Computed values

Calculations on a Si dangling bond (backed by three Si, a model of the Pb1 centre) near the interface of interface model 2 of SiO<sub>2</sub> on Si(001) (1.1 Å into the Si from interface 2, total charge 0, reaction: Si• + H2O → Si-OH + H) with HISS (remark: one path at one site in one model; the released atom ends up bonded, not free; not checked against measurements) yield an E<sub>IS</sub> relative to neutral DB + H<sub>2</sub>O(g) of 0.20 eV, a transition-state energy, E<sub>TS</sub>, with the bare neutral dangling bond and H<sub>2</sub>O in the gas phase as the energy zero of 1.28 eV and a relative energy of the final state (zero: separated neutral dangling bond and H<sub>2</sub>O gas molecule) of 0.39 eV. Calculations on a Ge dangling bond (backed by two Si and one Ge) near the interface of SiO2 on relaxed Si0.75Ge0.25(001) (0.9 Å into the Si0.75Ge0.25 from interface 1, total charge 0, reaction: Ge• + H2O → Ge-OH + H) with r2SCAN+rVV10 (remark: one path at one site in one model; the released atom ends up bonded, not free; not checked against measurements) yield an E<sub>IS</sub> relative to neutral DB + H<sub>2</sub>O(g) of -0.14 eV, a transition-state energy, E<sub>TS</sub>, with the bare neutral dangling bond and H<sub>2</sub>O in the gas phase as the energy zero of 0.68 eV and a relative energy of the final state (zero: separated neutral dangling bond and H<sub>2</sub>O gas molecule) of -0.01 eV.